Simulation summary

formula & case & functional & remark & binding energy (positive if bound) relative to 3 separate atoms of interstitial H 6.5 Å into the Si (Fermi level at the CBM of Si) [eV] \\
\hline
Si vacancy with added 3 H near the interface of HfO2/SiO2 on Si(001) & 3.0 Å into the Si from interface 1, the upper (001) face of Si against SiO2 & HSE06 & one site in one model; not checked against measurements & 5.84 \\